Computed values

DFT (r2SCAN) run on V5Pd (100) [C2/m], 4.4 Å slab (remark: doubtful) finished: work function φ = 3.60 eV
SCAN run on MgAl2Se4 [I-42m] finished: electron effective mass m* = 0.21 m_0